Simulation summary

[DFT (r2SCAN)] MgMoO4·H2O (P-1): formation energy = -2.02 eV atom⁻¹
[r2SCAN+rVV10] (210)-oriented YbLiSb surface (Pnma): surface energy per unit area = 0.89 J/m2